DFT results

* K2HgSiS2Se2 (C2): DD-RSH-CAM+SOC calculated energy band gap 2.52 eV